An O atom (neighbours Ga at 1.81 Å (which has 4 O), Zn at 1.90 Å (4 O), In at 2.08 Å (4 O); 2.91 Å from the defect) at interstitial H (charge -1; as H on metal; nearest metals In at 1.8 Å, Ga at 2.7 Å, Zn at 2.9 Å, Ga at 2.9 Å and In at 2.9 Å) in amorphous phase of InGaZnO₄ (3 K/ps quench) was studied in HSE06 ΔSCF on r²SCAN geometries (remark: not checked against measurements; a learned potential made the glass; usually not the lowest form at this charge; includes a lasting rearrangement of the glass; without the cell's charged background, about 0.2 eV higher per unit of positive charge), where its oxygen 1s core-level binding energy minus its mean value in the film without defects equals 0.11 eV.